Simulation summary

With DFT-HSE06, we obtain for the (001) surface of rubidium tetrabromoaurate (space group #14) (17.5 Å thick layer) a calculated band gap of 2.46 eV.
With PBEsol+DMFT, we obtain for the (100) surface of FeRh2Sn (space group I4/mmm) (6.1 Å film) a largest lasting moment of a d shell in the paramagnet of 2.937 μB and a largest instantaneous moment of a d shell of 3.042 μB.